Simulation summary

We ran rev-vdW-DF2 on the band of the C-C stretch of CH3 bonded to C (mixed with the torsion of OH bonded to Si; the lower in wavenumber of 2 such; one mode per cell) at the reacting site after the step O-HfCl3* + tBuOH → O-HfCl2(OtBu)* + HCl (earlier: HfCl4 binds at O-H and loses Cl as HCl) on α-cristobalite SiO2(101) slab bearing 4.9 single silanols (≡Si-OH) per square nanometer of surface (1.6 nm² cell) (remark: the product may have lower forms) and found that its mean bond length ⟨r⟩ of the stretching bonds is 1.528 angstrom.
We ran r2SCAN+rVV10 on the reaction Zn* + 2 F* + 2 THF(g) → Zn vacancy + ZnF2(THF)2(g) at a top Zn atom (originally bonded to 5 F) on ZnF2(110) slab (1.65 nm² cell) (remark: not checked against measurements) and found that its overall ΔE per removed atom is 2.28 eV.
When the elementary step CH3OH* → CH3O* + H* on PF3-covered Rh(111) with 3.0 preadsorbed PF3 per nm² (1.01 nm² cell) is calculated with optB88-vdW//rev-vdW-DF2 (remark: the same calculation in rev-vdW-DF2 missed its lab check on clean surfaces' barriers; any barrier to entering the layer is left out), the transition-state energy relative to the gas-phase reactant is 0.08 eV.
When the reaction Si-O + HCl → Si-Cl + H-O of one molecule with one Si-O bond in B- and P-doped silica glass with B:P:Si = 3:2:14 (simulated as Si28B6P4O75) (at one 1.62 Å bond picked for a low transition state, with the attacked Si bonded to 4 O, and the leaving O to 2 Si at an angle of 137° to the bond) is calculated with r2SCAN+rVV10 (remark: this method missed its lab check on reaction energies; the glass is a bond-switching model), the ΔG_rxn (25 °C, each gas at 1 bar) is 1.09 eV, the ΔG_rxn (400 °C, each gas at 1 bar) is 1.66 eV and the ΔG_rxn (900 °C, each gas at 1 bar) is 2.39 eV.
We ran PBEsol ΔSCF on r2SCAN geometries on a pair made of an oxygen-on-nitrogen substitution and an yttrium-on-aluminum substitution in 2H-AlN (charge -1, atom: Y with 4 N at 2.17 to 2.88 Å and 1 O at 2.18 Å, part of the defect) (remark: such values missed their lab check, which had only other elements) and found that its ΔEB(Y 3d) relative to Y_Al (q = 0) is -1.01 eV.
When an ordered monolayer of the phosphonic acid C18H39O3P (R-PO(OH)2 → RPO3H* + H*, R = octadecyl, H* on a surface anion) on bare rutile GeO2(110) (4.2 molecules per nm², 3 per cell) is calculated with BEEF-vdW on rev-vdW-DF2 geometries (remark: this kind of calculation missed its lab check; sensitive to the slab's thickness; such changes were mostly too negative; not every molecule is bonded to the surface; protons moved, so the layer isn't quite the equation's product), the work function change upon coating (vacuum level shift, no band bending) is -2.66 eV.
We ran r2SCAN+rVV10 on GaN:Lu (33.3 cat%), layered hexagonal structure with the layers fixed flat (clamped to the wurtzite phase's (0001) plane at +2% biaxial strain, one quasi-random Ga32Lu16N48 cell) (remark: not checked against measurements) and found that its lattice parameter a is 3.425 angstrom and its cell parameter c is 4.837 angstrom.
When interstitial sulfur diffusion in hexagonal La2O3 (path: the lowest for long-range travel within one plane, charge +2) is calculated with PBEsol (remark: not checked against measurements), the migration energy barrier is 1.25 eV.
We ran r2SCAN+rVV10 on a C atom (in a molecule with no bond to the surface; bonded to 3 C and Ru; one of 2 alike) of intact adsorbed Ru(EtCp)2 on amorphous HfO2 surface with OH at an areal density of 6.7 nm⁻² (coverage 0.84 per nm²) (remark: one small patch, and a learned potential made the glass) and found that its shortest C-C bond distance is 1.43 angstrom, its largest bond length d(C–C) is 1.49 angstrom, its r(C-Ru) is 2.20 angstrom and its height h above the top non-H atom of the adsorbate-free slab is 0.5 angstrom.
We ran r2SCAN on an O atom (bonded to 3 Ga; 3.29 Å from the defect) at an O vacancy holding two H (charge +2; as one H on metal and a hydroxyl; the missing O was bonded to 3 Ga; nearest metals Ga at 1.9 Å, Ga at 1.9 Å, Ga at 3.1 Å, Ga at 3.8 Å and Ga at 3.9 Å) in a-InGaO (In:Ga = 1:5) (remark: such values missed their lab check; a learned potential made the glass) and found that its ¹⁷O quadrupole coupling constant (C_Q) is 5.17 MHz and its asymmetry parameter η of the electric field gradient tensor is 0.60.
When a pair made of a carbon-on-oxygen substitution and an yttrium-on-zirconium substitution in Hf1 O4 Zr1 (Pc) (polar orthorhombic phase, Hf and Zr in alternate (001) planes, charge 0, spin 1/2, on the O site with 2 Hf and 1 Zr at a mean 2.11 Å, about C1 symmetry, nucleus: Hf with 6 O at 2.05 to 2.24 Å and 1 C at 2.17 Å, 2.17 Å from the atom with the most spin) is calculated with HSE06 (remark: this charge is never the stable one), the integrated spin magnetization in the atom's Voronoi volume is -0.008 electrons, the spin-up minus spin-down p occupation in the atom's PAW sphere is -0.001 electrons and the d-projected spin magnetization within the atom's PAW sphere is -0.009 electrons.
When Ge(111), with one H on each top Ge atom, after replacing 2.4 H per nm² by Cl (1.25 nm² cell) is calculated with r2SCAN+rVV10 (remark: this method missed its lab check on level shifts), the vacuum-referenced VBM of the slab's upper half is -5.37 eV and the LUMO level of the upper half of the slab relative to vacuum is -4.58 eV.
We ran HISS + transition-state theory with a kT/h prefactor on a near-interface Si dangling bond with two Si and one Ge back-bonds in the HfO2/SiO2/Si-strained Si0.75Ge0.25(001) stack (0.4 Å into the Si0.75Ge0.25 from interface 1, the upper (001) face of Si0.75Ge0.25 against SiO2, total charge 0, reaction: Si• + NH3 → Si-NH2 + H) (remark: one path at one site in one model; the bonds that change differ from those named; the released atom ends up bonded, not free; not checked against measurements) and found that its log₁₀ of the forward reaction rate (s⁻¹) including zero-point energy at 125 °C is -3.3 and its log₁₀ of the forward reaction rate (s⁻¹) including zero-point energy at 400 °C is 3.5.
When splitting of chemisorbed CH2CH into adsorbed C2H2 and a hydrogen adatom on Al-terminated NiAl(100) is calculated with optB88-vdW//rev-vdW-DF2 (remark: the same calculation in rev-vdW-DF2 missed its lab check), the forward barrier Ea,fwd, referenced to the adsorbed reactant is 0.52 eV.
We ran LDA on magnesium- and tungsten-codoped wurtzite GaN, with 12.5% and 4.17% of cation sites occupied, respectively (stress-free, one quasi-random Ga40Mg6W2N48 cell) (remark: not checked against measurements) and found that its vL along c at constant D is 7.46 km/s.
When a pair made of a native oxygen interstitial and a native oxygen interstitial in Ga1 In1 O4 Zn1 (P2/m) (with its cations ordered, net spin 0 μB at charge 0 and 1 μB at charge -1, in a metastable form at charge 0) is calculated with r2SCAN (remark: it has rearranged away from the named sites; one charge is never the lowest (negative U); the pair isn't bound at some charges), the mass-weighted displacement ΔQ between charge states 0 and -1 is 9.53 amu^½ Å and the maximum displacement of any atom between the q = 0 and q = -1 geometries is 1.25 angstrom.
We ran LAK on r2SCAN geometries on an O atom (bonded to 2 In and 1 Ga; 3.90 Å from the defect) at interstitial H (charge -1; as a hydroxyl; nearest metals Ga at 2.3 Å, Ga at 2.4 Å, In at 2.8 Å, In at 3.0 Å and In at 3.1 Å) in amorphous In-Ga oxide (In:Ga = 3:1) (remark: such values missed their lab check; a learned potential made the glass; it may ionize in a larger cell; metals trap two of the electrons, and in HSE06 such forms are almost never as stable as charge +1) and found that its ¹⁷O quadrupole coupling constant (C_Q) is 3.79 MHz.
We ran r2SCAN+rVV10 on rescaled rev-vdW-DF2 geometries on an interstitial N atom just below the stepped (321) surface of molybdenum (the most weakly bound atom of an adsorbed layer of 5.4 N atoms/nm² (3 per cell), with the others left on the surface, most stable site 2.15 to 4.3 Å deep) (remark: the same calculation in rev-vdW-DF2 missed its lab check on pure metals; a whole plane shifted sideways, so it may depend on the slab's size) and found that its energy difference ΔE with respect to N at the surface adsorption site is 1.79 eV.
We ran HSE06 at r2SCAN's lattice on a pair made of a copper-on-gallium substitution and a sulfur-on-arsenic substitution in zinc-blende GaAs (F-43m) (charge -1, C3v symmetry) and found that its bond length r(S–Cu) at the defect centre (64-site cell, one-point Brillouin-zone sampling) is 2.385 angstrom.
When the removal of one surface atom as AlF3(g) on rearranged OH-terminated amorphous Al2O3 after adsorption of 3.6 HF/nm² (1.11 nm² cell) is calculated with rev-vdW-DF2//r2SCAN+rVV10 (remark: not checked against measurements; a rebuilt layer, which a real surface needn't reach; an upper bound; one patch of a glass that a learned potential made), the E_removal (easiest site found, any ligands from the surface) is 3.86 eV.
When IrCl(CO)3 adsorbed on Ir(111) precovered with 5.8 CH3 per nm² (1.03 nm² cell) is calculated with rev-vdW-DF2 (remark: this method missed its lab check on clean surfaces; an adsorbed state may be short-lived), the adsorption energy (negative values indicate binding) is -2.29 eV.
We ran rev-vdW-DF2 on Si2H6* → SiH3SiH2* + H* on Mo3Si(110), Si-terminated, 3.7 N(CH3)2 nm⁻² precoverage (1.35 nm² cell) (remark: not checked against measurements; the layer rearranges into a higher form than its reference, and a lower one may exist; an adsorbate has partly split; an adsorbed state may be short-lived; the search may have missed a lower arrangement of the layer) and found that its reaction energy with each species adsorbed separately is -0.28 eV.
We ran ωB97M-V/C-PCM//B3LYP-D4 on Si(C2H5)(CH3)2-OSiH3 (a model compound for silanized oxides or low-k films) undergoing Si–O cleavage by HF2⁻ in aqueous medium (3 further explicit waters, etchant at 1 mol/L, an alternative to the lowest path found, direct path with no adduct) (remark: this method missed its lab check) and found that its Gibbs energy of activation at 25 °C taken as the largest increase from the reactants or any preceding minimum is 98.3 kJ mol⁻¹.
We ran r2SCAN+rVV10 on an F atom (bonded to W; one of 5 alike) of intact adsorbed WF6 on β-Si3N4(0001) (6.0 OH/nm², 6.0 NH/nm²) (coverage 0.67 per nm²) (remark: the surface is metastable, as it has a lower form; a bond of the surface opens) and found that its r(F-W) is 1.89 angstrom and its height h above the top non-H atom of the adsorbate-free slab is 1.8 angstrom.